Simulation summary

[PET-OMAD-S (machine-learned potential)] MgZn2SSe2 (I-4m2), +3% biaxial strain in the (100) plane: lattice thermal conductivity (κ_xx + κ_yy + κ_zz)/3 at 300 K = 10.68 W/mK, κ_L perpendicular to c at 300 K = 12.12 W/mK, direction-averaged lattice contribution to the thermal conductivity at 300 K with every element isotopically pure = 11.08 W/mK
[DFT (PBEsol)] YSH (P-6m2): calculated direct gap E_g,dir = 1.992 eV
[SG4] KRbLi2ZrTe4 (P2): calculated direct gap E_g,dir = 1.441 eV
[r²SCAN+rVV10] PtMn (P4/mmm), -1.6% uniaxial strain along [001] (remark: doubtful: the run may have ended in a false, metastable or unconverged electronic or spin state): N(E) within ~0.4 eV of E_F = 0.326 states/eV per atom, largest atomic spin magnetic moment = 4.006 Bohr magnetons; vs lab value: unstrained PtMn (P4/mmm): ordered moment = 4.3 μB (for Mn, atomically ordered)
[SevenNet-0 (machine-learned potential)] Zn3CdO2Se2 (C2): elastic-constant Debye temperature T_D = 252.9 K
[PET-OMAD-S (machine-learned potential)] RuAl (R-3m): polycrystalline longitudinal sound velocity = 6.453 km s⁻¹, polycrystalline shear wave velocity = 3.499 km s⁻¹, elastic-constant Debye temperature T_D = 492.4 K
[r2SCAN meta-GGA] Sn3Cd2HgTe6 (P3m1): heat of formation = -0.21 eV/atom
[HSE06 hybrid DFT] La4CuIn3 (Pmm2), +0.5% uniaxial strain along [010]: N(E) within ~0.2 eV of E_F = 0.701 states/eV per atom, strain energy E_s = 0.122 meV per atom, σ (uniaxial, tension positive) = 0.149 GPa